Computed values

cubic CuWMoAl in F4̄3m, cubic | SevenNet-l3i5 (machine-learned potential) | elastic constant C11 179.4 GPa | elastic constant C12 180.3 GPa | elastic constant C44 61.25 GPa